Calculated properties

1. CoBi2 in C2/m: r2SCAN+rVV10 nearest neighbours (Co–Co) 2.47 Å, nearest neighbours (Co–Bi) 2.72 Å